Simulation summary

2H-MoS2 (P63/mmc) containing 2.3×10²¹ cm⁻³ substitutional As_S defects (6.25% of S sites), layered bulk, periodic dopants (q = 0), undoped r2SCAN+rVV10 cell, w/o SOC by LAK on r2SCAN+rVV10 geometries (remark: not checked against measurements) => ratio of free-hole concentration to dopant concentration 1
SiGe (F-43m) at a substitutional In doping level of 7.3×10²⁰ cm⁻³ (Si-site dopant fraction x = 3.12%), ordered alloy supercell, periodic charge-neutral doping, pristine r2SCAN lattice constants, SOC not included by LAK on r2SCAN geometries (remark: not checked against measurements) => ratio of free-hole concentration to dopant concentration 1
Ga-doped 4H-SiC (P6₃mc, 1.56% of Si sites substituted, 7.6×10²⁰ cm⁻³), neutral dopants periodically arranged on hexagonal sites (4 C neighbors, symmetry 3m), undoped lattice constants from r2SCAN, SOC omitted by HSE06 on r2SCAN geometries (remark: not checked against measurements; another form is close in energy, and other methods may prefer it) => ratio of free-hole concentration to dopant concentration 1
Si3Ge (P-4m2) with Al on 4.17% of the Si sites (1.5×10²¹ cm⁻³), ordered alloy, periodic array of neutral dopants, site beside 2 Si and 2 Ge, at the undoped r2SCAN lattice, site symmetry mm2, no spin-orbit coupling by HSE06 on r2SCAN geometries (remark: not checked against measurements; another form is close in energy, and other methods may prefer it) => ratio of free-hole concentration to dopant concentration 1
2H-phase WSe2 (P63/mmc) with 1% As-for-Se substitution (dopant concentration 3.2×10²⁰ cm⁻³), layered bulk, periodic dopants (q = 0), undoped r2SCAN+rVV10 cell, w/o SOC by r2SCAN on r2SCAN+rVV10 geometries (remark: not checked against measurements) => ratio of free-hole concentration to dopant concentration 1
4H-SiC (P63mc) doped with boron to 3.0×10²¹ cm⁻³ (6.25% of the silicon sites), neutral dopants periodically arranged on hexagonal sites (4 C neighbors, symmetry 3m), undoped lattice constants from r2SCAN, SOC omitted by HSE06 on r2SCAN geometries (remark: not checked against measurements; another form is close in energy, and other methods may prefer it) => ratio of free-hole concentration to dopant concentration 1
GaAs (F-43m) at a substitutional Zn doping level of 8.1×10²⁰ cm⁻³ (Ga-site dopant fraction x = 3.7%), periodically doped with neutral impurities, r2SCAN cell parameters from before doping, excluding SOC by LAK on r2SCAN geometries (remark: not checked against measurements) => ratio of free-hole concentration to dopant concentration 1
hexagonal WS2 (2H, P63/mmc) with 12.5% V occupancy of the W site (2.3×10²¹ V atoms/cm³), layered bulk, periodic dopants (q = 0), undoped r2SCAN+rVV10 cell, w/o SOC by HSE06 on r2SCAN+rVV10 geometries (remark: not checked against measurements) => ratio of free-hole concentration to dopant concentration 1, calculated band gap Eg of the undoped host 1.576 eV
B-doped Si3Ge (P-4m2, 3.12% of Ge sites substituted, 3.8×10²⁰ cm⁻³), ordered alloy supercell, periodic charge-neutral doping, pristine r2SCAN lattice constants, SOC not included by DFT-r2SCAN (remark: not checked against measurements) => ratio of free-hole concentration to dopant concentration 1
2H-phase WS2 (P63/mmc) with 2.08% As-for-S substitution (dopant concentration 7.7×10²⁰ cm⁻³), layered bulk, periodic dopants (q = 0), undoped r2SCAN+rVV10 cell, w/o SOC by TASK on r2SCAN+rVV10 geometries (remark: not checked against measurements) => ratio of free-hole concentration to dopant concentration 1
Ga-doped Si3Ge (P-4m2, 2.08% of Si sites substituted, 7.5×10²⁰ cm⁻³), ordered alloy, periodic array of neutral dopants, site beside 2 Si and 2 Ge, at the undoped r2SCAN lattice, site symmetry mm2, no spin-orbit coupling by DFT-r2SCAN (remark: not checked against measurements; another form is close in energy, and other methods may prefer it) => ratio of free-hole concentration to dopant concentration 1
2H-MoS2 (P63/mmc) containing 2.3×10²¹ cm⁻³ substitutional Ta_Mo defects (12.5% of Mo sites), layered bulk, periodic dopants (q = 0), undoped r2SCAN+rVV10 cell, w/o SOC by r2SCAN on r2SCAN+rVV10 geometries (remark: not checked against measurements) => ratio of free-hole concentration to dopant concentration 1
GaAs (F-43m) at a substitutional Cd doping level of 8.1×10²⁰ cm⁻³ (Ga-site dopant fraction x = 3.7%), periodically doped with neutral impurities, r2SCAN cell parameters from before doping, excluding SOC by HSE06 on r2SCAN geometries (remark: not checked against measurements) => ratio of free-hole concentration to dopant concentration 1, calculated band gap Eg of the undoped host 1.318 eV
Cd-doped InAs (F-43m, 6.25% of In sites substituted, 1.1×10²¹ cm⁻³), without spin-orbit coupling, r2SCAN+rVV10 cell size and shape kept as before doping, periodically spaced neutral dopants by DFT-r2SCAN (remark: not checked against measurements) => ratio of free-hole concentration to dopant concentration 1
3C-SiC (F-43m) containing 3.0×10²¹ cm⁻³ of substitutional In_Si (6.25% of the Si sublattice), periodically doped with neutral impurities, r2SCAN cell parameters from before doping, excluding SOC by TASK on r2SCAN geometries (remark: not checked against measurements; one dopant per cell can't show mixed charge states) => ratio of free-hole concentration to dopant concentration 1
GaAs (F-43m) at a substitutional Si doping level of 6.9×10²⁰ cm⁻³ (As-site dopant fraction x = 3.12%), periodically doped with neutral impurities, r2SCAN cell parameters from before doping, excluding SOC by DFT-r2SCAN (remark: not checked against measurements) => ratio of free-hole concentration to dopant concentration 1
SiGe (F-43m) at a substitutional Al doping level of 7.3×10²⁰ cm⁻³ (Si-site dopant fraction x = 3.12%), ordered alloy supercell, periodic charge-neutral doping, pristine r2SCAN lattice constants, SOC not included by DFT-r2SCAN (remark: not checked against measurements) => ratio of free-hole concentration to dopant concentration 1
In-doped Si3Ge (P-4m2, 1.04% of Si sites substituted, 3.8×10²⁰ cm⁻³), ordered alloy, periodic array of neutral dopants, site beside 2 Si and 2 Ge, at the undoped r2SCAN lattice, site symmetry mm2, no spin-orbit coupling by TASK on r2SCAN geometries (remark: not checked against measurements; another form is close in energy, and other methods may prefer it) => ratio of free-hole concentration to dopant concentration 1
Si:Tl (Fd-3m, [Tl] = 7.7×10²⁰ cm⁻³, 1.56% of Si sites), periodically doped with neutral impurities, r2SCAN cell parameters from before doping, excluding SOC by HSE06 on r2SCAN geometries (remark: not checked against measurements) => ratio of free-hole concentration to dopant concentration 1, calculated band gap Eg of the undoped host 1.142 eV
Si:Ga (Fd-3m, [Ga] = 3.9×10²⁰ cm⁻³, 0.781% of Si sites), periodically doped with neutral impurities, r2SCAN cell parameters from before doping, excluding SOC by LAK on r2SCAN geometries (remark: not checked against measurements) => ratio of free-hole concentration to dopant concentration 1
Fd-3m Si with [Al_Si] = 1.5×10²¹ cm⁻³ (3.12% of lattice sites), periodically doped with neutral impurities, r2SCAN cell parameters from before doping, excluding SOC by TASK on r2SCAN geometries (remark: not checked against measurements) => ratio of free-hole concentration to dopant concentration 1
Ge-doped GaAs (F-43m, 6.25% of As sites substituted, 1.4×10²¹ cm⁻³), periodically doped with neutral impurities, r2SCAN cell parameters from before doping, excluding SOC by LAK on r2SCAN geometries (remark: not checked against measurements) => ratio of free-hole concentration to dopant concentration 1
Be-doped GaN (P63mc, 2.08% of Ga sites substituted, 9.2×10²⁰ cm⁻³), periodically doped with neutral impurities, r2SCAN cell parameters from before doping, excluding SOC by TASK on r2SCAN geometries (remark: not checked against measurements) => ratio of free-hole concentration to dopant concentration 1
2H-WSe2 (P63/mmc) substitutionally doped with vanadium to 5.0×10²⁰ cm⁻³ (3.12% of the tungsten sites), layered bulk, periodic dopants (q = 0), undoped r2SCAN+rVV10 cell, w/o SOC by r2SCAN on r2SCAN+rVV10 geometries (remark: not checked against measurements) => ratio of free-hole concentration to dopant concentration 1
2H-MoS2 (P63/mmc) containing 2.3×10²¹ cm⁻³ substitutional P_S defects (6.25% of S sites), layered bulk, periodic dopants (q = 0), undoped r2SCAN+rVV10 cell, w/o SOC by HSE06 on r2SCAN+rVV10 geometries (remark: not checked against measurements) => ratio of free-hole concentration to dopant concentration 1, calculated band gap Eg of the undoped host 1.489 eV
2H-phase MoSe2 (P63/mmc) with 2.08% As-for-Se substitution (dopant concentration 6.7×10²⁰ cm⁻³), layered bulk, periodic dopants (q = 0), undoped r2SCAN+rVV10 cell, w/o SOC by r2SCAN on r2SCAN+rVV10 geometries (remark: not checked against measurements) => ratio of free-hole concentration to dopant concentration 1
2H-phase MoSe2 (P63/mmc) with 1.56% As-for-Se substitution (dopant concentration 5.0×10²⁰ cm⁻³), layered bulk, periodic dopants (q = 0), undoped r2SCAN+rVV10 cell, w/o SOC by r2SCAN on r2SCAN+rVV10 geometries (remark: not checked against measurements) => ratio of free-hole concentration to dopant concentration 1
Si:Ga (Fd-3m, [Ga] = 7.7×10²⁰ cm⁻³, 1.56% of Si sites), periodically doped with neutral impurities, r2SCAN cell parameters from before doping, excluding SOC by TASK on r2SCAN geometries (remark: not checked against measurements) => ratio of free-hole concentration to dopant concentration 1
GaAs (F-43m) at a substitutional Ge doping level of 6.9×10²⁰ cm⁻³ (As-site dopant fraction x = 3.12%), periodically doped with neutral impurities, r2SCAN cell parameters from before doping, excluding SOC by TASK on r2SCAN geometries (remark: not checked against measurements) => ratio of free-hole concentration to dopant concentration 1
InAs (F-43m) at a substitutional Zn doping level of 5.6×10²⁰ cm⁻³ (In-site dopant fraction x = 3.12%), without spin-orbit coupling, r2SCAN+rVV10 cell size and shape kept as before doping, periodically spaced neutral dopants by TASK on r2SCAN geometries (remark: not checked against measurements) => ratio of free-hole concentration to dopant concentration 1
SiGe (F-43m) with Al on 3.7% of the Ge sites (8.7×10²⁰ cm⁻³), ordered alloy, periodic array of neutral dopants, at the undoped r2SCAN lattice, no spin-orbit coupling by DFT-r2SCAN (remark: not checked against measurements) => ratio of free-hole concentration to dopant concentration 1
2H-WS2 (P63/mmc) substitutionally doped with vanadium to 7.7×10²⁰ cm⁻³ (4.17% of the tungsten sites), layered bulk, periodic dopants (q = 0), undoped r2SCAN+rVV10 cell, w/o SOC by HSE06 on r2SCAN+rVV10 geometries (remark: not checked against measurements) => ratio of free-hole concentration to dopant concentration 1, calculated band gap Eg of the undoped host 1.576 eV